We ran r2SCAN+rVV10 on LiAlBr4 (space group P-42c) and found that its VB1–VB2 splitting is 0.13 eV. When SrSiN2 (space group Pna21) is calculated with r2SCAN, the VB1–VB2 splitting is 0.10 eV. We ran r2SCAN on Na3Bi2SbS6 (space group C2/m) and found that its VB1–VB2 splitting is 0.37 eV. We ran r2SCAN on InHfSbO6 (space group P-31c) and found that its VB1–VB2 splitting is 0.00 eV. We ran r2SCAN on Li2Ti2O5 (lithium dititanate) (space group C2/m) and found that its VB1–VB2 splitting is 0.09 eV. When Rb2Tl3NpS6 (space group C2/m) is calculated with r2SCAN+rVV10, the VB1–VB2 splitting is 0.05 eV. When NaTlGeF6 (space group P312) is calculated with r2SCAN, the VB1–VB2 splitting is 1.48 eV. We ran r2SCAN+rVV10 on SrLaCuSe3 (space group Pnma) and found that its VB1–VB2 splitting is 0.02 eV. We ran r2SCAN on Li2CrO4·2H2O (space group P212121) and found that its VB1–VB2 splitting is 0.00 eV. When K2Pb2TeS2 (space group C2/m) is calculated with r2SCAN+rVV10, the VB1–VB2 splitting is 0.19 eV. When Na2Ba4W2O11 (space group Amm2) is calculated with r2SCAN, the VB1–VB2 splitting is 0.00 eV. When Ba2NbWN5 (space group Cmc21) is calculated with r2SCAN, the VB1–VB2 splitting is 0.10 eV.